First-principles data

the gas-phase dissociation GaHMeCl → GaMeCl + H; PBE0-D3(BJ)//ωB97X-D3(BJ) (remark: not checked against measurements); BDE at 0 K 3.17 eV
Al3Nb [I4/mmm], Nb on Al's site, site of multiplicity 2 and symmetry 4/mmm, D022 structure; PBEsol + dilute-defect thermodynamics with r2SCAN vibrations (remark: not checked against measurements); log10 of the equilibrium defect concentration per lattice site at 400 °C in the stoichiometric crystal -12.6; log₁₀ of the thermal-equilibrium defect concentration per lattice site at 400 °C for an 0.2 at.% Al excess -25.7; log₁₀ of the thermal-equilibrium defect concentration per lattice site at 400 °C for an 0.2 at.% Nb excess -2.7
Pca2_1 HfO2 (101) slab in vacuum (8 cation layers), polar axis along c, 1 NH3 adsorbed on each surface per 36 Å² cell; r2SCAN+rVV10 (remark: not checked against measurements; it may have no barrier to the lower form; sensitive to the arrangement of H; only metastable); E_vac(P+ face) − E_vac(P− face) -2.24 eV; Δ(E_vac − E_VBM) relative to the bare film (bulk VBM, mean of the two faces) -0.22 eV
gold dialuminide [Fm-3m], V_Au–Cl complex, Cl neighboring 8 Al, incl. Au vacancy formation, μ_Cl from HCl with H2 as product, μ_Au from pure Au; PBEsol on rescaled r2SCAN geometries (remark: not checked against measurements); solution energy without ZPE correction 3.44 eV
amorphous In-Ga-Zn oxide (In:Ga:Zn = 2:1:2), Ga atom (neighbours O at 1.79, 1.86, 1.91 and 1.93 Å; nearest metal Zn at 2.88 Å; 3.27 Å from the defect) at interstitial H (charge 0; as H on metal; nearest metals Zn at 1.7 Å, Zn at 2.0 Å, In at 3.1 Å, Ga at 3.1 Å and Zn at 3.3 Å); LAK on r2SCAN geometries (remark: a learned potential made the glass; the structure isn't a minimum in HSE06; the isotropic part lacks core polarization; this form is never the stable one in HSE06); isotropic average Tr(A)/3 of the ⁶⁹Ga hyperfine tensor -37.0 MHz; smallest-magnitude principal value of the ⁶⁹Ga hyperfine tensor -36.0 MHz; intermediate-magnitude ⁶⁹Ga A-tensor principal component -36.9 MHz; ⁶⁹Ga HFC tensor principal value of greatest magnitude -38.1 MHz
superlattice of alternating (001) layers of perovskite SrTiO3 and BaTiO3, 2 and 2 cation planes in turn, stress-free, space group Cm, pseudocubic axes a ≤ b; r2SCAN+rVV10 (remark: not checked against measurements); lattice parameter a 3.947 angstrom; b-axis length 3.947 angstrom; unit cell parameter c 3.960 angstrom; cell volume per formula unit 61.69 Å3; average bond angle at the anions bridging octahedra 173.9 °; maximum deviation of the cell angles from 90° 0.1 °
dissociative attachment process e + PO2I → I + PO2⁻ in the gas phase; PBE0-D3(BJ)//ωB97X-D3(BJ) (remark: not checked against measurements); 0 K thermochemical threshold energy -0.99 eV
gas-phase ion-pair formation e⁻ + MoCl5(NHtBu) → MoCl5⁻ + NHtBu⁺ (rearranged) + e⁻; B2GP-PLYP-D3(BJ)//ωB97X-D3(BJ) (remark: not checked against measurements; the neutral has a lower form); 0 K thermochemical threshold energy 2.86 eV
a-InGaZnO (In:Ga:Zn = 1:3:2), O atom (bonded to 3 In and 1 Zn; 3.12 Å from the defect) at an O vacancy (charge +2; the missing O was bonded to 1 In and 2 Ga; nearest metals Ga at 2.2 Å, In at 2.6 Å, Ga at 3.0 Å, Zn at 3.4 Å and In at 3.5 Å); r2SCAN (remark: not checked against measurements; a learned potential made the glass; includes a lasting rearrangement of the glass; without the cell's charged background, about 0.2 eV higher per unit of positive charge; with the core hole its sign may differ); initial-state chemical shift of the O 1s binding energy from its mean in the defect-free film -0.07 eV; ΔEB(O 1s, initial state) with respect to the same site in the defect-free cell 0.04 eV
bare Mo(110), dicarbonyl(methylcyclopentadienyl)(nitrosyl)molybdenum adsorbed on a full inhibitor layer of (dimethylamino)trimethylsilane (bound by SiMe3(NMe2) → SiC5H14N* + ½ H2; 2.0 per nm²), 1.54 nm² cell, gas at 10 Pa; transition-state theory on rev-vdW-DF2//r2SCAN+rVV10 (remark: not checked against measurements; it binds more strongly between the inhibitors; with estimated vibrations); log10(equilibrium coverage) of the molecularly adsorbed species at 250 °C, as a fraction of sites and with reactions neglected -10.7
OH-terminated amorphous SiO2 (4.1 OH nm⁻²), Si atom (in F2Si; bonded to 2 F, and to O and Si of the surface) of reacted SiF2 (inserted into a surface Si-O bond), adsorbate coverage of 0.69 per nm²; HSE06 ΔSCF on r2SCAN+rVV10 geometries (remark: not checked against measurements; one small patch, and a learned potential made the glass; the surface is metastable, as it has a lower form; other products may be lower); Si 2p3/2 binding energy shift relative to Si bonded to 2 F in gas-phase SiF2 -1.72 eV
amorphous In-Zn mixed oxide with a molar In-to-Zn ratio of 1:2, Zn atom (bonded to 4 O; 3.96 Å from the defect) at an O vacancy holding two H (charge +2; as one H on metal and a hydroxyl; the missing O was bonded to 2 In and 2 Zn; nearest metals Zn at 2.0 Å, In at 2.1 Å, In at 2.6 Å, Zn at 3.0 Å and Zn at 3.0 Å); r2SCAN (remark: such values missed their lab check; a learned potential made the glass); ⁶⁷Zn NMR quadrupolar coupling parameter C_Q 20.3 MHz; asymmetry parameter of the nuclear quadrupole interaction 0.85
SiF4 adsorbed at the bare (100) facet of MgO, adsorbed without dissociation, 0.71/nm²; r2SCAN+rVV10; net charge of the adsorbed species by Bader partitioning -0.15 e; adsorption-induced vacuum level shift 0.54 eV
Cl-terminated Si(001)-2×1 (except at the reaction site), reaction Si(SiH3)4(g) → Si(SiH3)3* + SiH3* (dissociative adsorption) at the two atoms of one dimer (bare Si and bare Si), simulation cell of area 2.36 nm²; HSE06-D3(BJ)//r2SCAN+rVV10 (remark: its k-points omit Γ, so the gap may be too wide); calculated energy gap of the unreacted thin slab including surface states 1.56 eV; energy of the slab's highest occupied state with respect to vacuum prior to reaction -6.31 eV; lowest unoccupied eigenvalue of the slab prior to the step (E_vac = 0) -4.75 eV; calculated electronic gap of the thin slab model with its surface states in the TS structure 1.47 eV; calculated post-reaction bandgap of the thin slab with surface states included and the products still adsorbed 2.28 eV
molecular O2 interstitial defect in amorphous InGaO (In/Ga = 1/2), at a site next to a void, relaxing in charge state 0 to triplet O2 with one O–Ga bond of 2.26 Å and the other O not bonded to any metal; HISS (remark: a learned potential made the glass; not checked against measurements, and a related check on crystals missed; one site in one model); (0/2-) transition level below the conduction band 1.26 eV; (0/1-) acceptor level below the conduction band 1.69 eV; (1-/2-) double acceptor level below the conduction band 0.83 eV
gas-phase reaction SiF3(OSiH3) → SiF3 + OSiH3; a collision-limit estimate on ωB97M-V//PBE0-D3(BJ) (remark: not checked against measurements); log10 k∞ (s⁻¹), upper bound, 200 °C -48.1; log10 k∞ (s⁻¹), upper bound, 300 °C -36.5; log10 k∞ (s⁻¹), upper bound, 400 °C -28.3